DFT results

We ran isotropic Eliashberg theory in r2SCAN on rhombohedral Na2Rb2Se (No. 166) and found that its T_c obtained from the isotropic Eliashberg equations with the r²SCAN functional is 0.0 K.

When Hf2Zr2C3Cl2 (P-3m1) is calculated with r2SCAN+D4, with independent particles, the 193 nm k value of the film is 1.31 and the refractive index n of the film at 193 nm is 2.17.

When AgScSe2 (R3m) (temperature: 300, bands: hse06, carriers: holes, doping: 19) is calculated with AMSET without the carriers' screening of phonons (r2SCAN's bands fitted to HSE06's, with spin-orbit coupling), the thermoelectric power from AMSET for 10¹⁹ holes/cm³ at 300 K is 172 μV/K, the AMSET power factor S²σ at optimal hole doping at 300 K is 2.6 μW/(cm K²), the peak thermoelectric power factor (PF) for holes along the most favorable axis calculated with AMSET at 300 K is 3.2 μW/(cm K²), the ratio of the maximum p-type power factor along the best axis to the worst-axis power factor at the same carrier concentration (AMSET, 300 K) is 2.1 and the maximum p-type thermoelectric figure of merit at 300 K (assumed κ_L) is 0.07.

We ran DFT (r2SCAN) on orthorhombic SiPS (No. 55) and found that its crystallographic density D_x is 2.41 g cm⁻³, its energy relative to the most stable decomposition products is 80 meV atom⁻¹ and its cohesive energy (E_coh) is 4.05 eV/atom.

When tetragonal InMn2AgSe4 (No. 82) is calculated with r2SCAN+rVV10, the largest local moment is 4.23 μ_B, the magnetisation μ_0M is 0.00 T and the energy by which FM order is favored over the best competing order is -78 meV per magnetic atom.

We ran DFT (r2SCAN) on tetragonal TcMo2Se (No. 129) and found that its formation enthalpy is -0.1 eV/atom.

We ran DFT (r2SCAN) on SrWO2N (Pmma) and found that its smallest eigenvalue of the plasma frequency tensor is 3.41 eV, its intermediate-to-maximum principal plasma frequency ratio is 0.87, its flat-surface solar absorptance is 51 %, its visible light transmittance of a film 10 nm thick is 66 %, its plasmonic FOM (−Re ε/Im ε) at 633 nm is 0.22 and its reflectance at 633 nm is 54 %.

We ran DFT (r2SCAN) on Ti4B2S3 (P-6m2) and found that its rigidity modulus is 146 GPa and its Young's modulus is 344 GPa.

We ran hybrid DFT (HSE06) on orthorhombic Al4GeSiAs4 (No. 31) and found that its formation enthalpy is -0.5 eV/atom.

We ran DFT (r2SCAN) on orthorhombic Zr3PbCa2O9 (No. 62) and found that its crystallographic density D_x is 5.85 g cm⁻³ and its cohesive energy (E_coh) is 6.59 eV/atom.

We ran anisotropic Eliashberg theory in r2SCAN on rhombohedral TiZr6N6H2 (No. 166) and found that its r2SCAN superconducting critical temperature from the anisotropic Eliashberg equations is 10.3 K.

We ran r2SCAN, from the elastic constants on YNbN2 (P63/mmc) and found that its longitudinal sound velocity v_l (polycrystalline average) is 8.10 km/s, its polycrystalline transverse sound velocity is 4.83 km/s and its Debye temperature θ_D calculated from elastic constants is 692 K.

We ran DFT (r2SCAN) on a (100)-oriented monoclinic ZnAs6 surface (No. 8) and found that its E_surf is 0.4 J m⁻².

When the (010) surface of La4HfTiNb2O6N6 (P1) is calculated with DFT (r2SCAN), the E_surf is 1.5 J m⁻².

When a (101)-oriented orthorhombic silicon triboride surface (No. 74) is calculated with DFT (r2SCAN), the E_surf is 2.2 J m⁻².

When tetragonal CoMo2 (No. 140) is calculated with DFT (PBEsol), the rigidity modulus is 118 GPa and the Young's modulus is 311 GPa.